RuO4 adsorbed on CsCl-type RuSi(110), Ru/Si termination, O precoverage 12.3 nm⁻², in-plane cell area 0.97 nm² by rev-vdW-DF2 (remark: the surface itself rearranges; the layer rearranges into a higher form than its reference, and a lower one may exist; an adsorbed state may be short-lived; the layer has a lower arrangement that the search missed; the search may have missed a lower arrangement of the layer; may include a further rebuilding of the surface) -> Bader charge on the adsorbate (net) -3.85 e, Δφ on adsorption 0.17 eV, highest harmonic vibrational frequency of the adsorbate 712 cm^-1